| Compound | Space group | Case | Functional | Theoretical band gap [eV] |
|---|---|---|---|---|
| Ag₂Co₂Cu (001) | #12 | 16.6-Å-thick slab | r2SCAN | 0.0 |
| Cu₆Ni | #2 | - | HSE06 | 0.0 |
| Cd2HgTe3 | Pmn21 | (100) surface, 9.2 Å film | HSE06 | 1.8 |
| Ba2O | P4/nmm | (100) surface, 5.1 Å film | HSE06 | 0.0 |
| Ni2SnAs | Pmmn | (001) surface, 19.5 Å film | HSE06 | 0.0 |
| LiBC | P63/mmc | - | HSE06@PBE | 1.6 |
| ScSiTe₅Y₄ | #12 | - | HSE06 | 0.0 |
| Ni₅Sc₄Zr (110) | #123 | 8.8-Å-thick slab | HSE06 | 0.0 |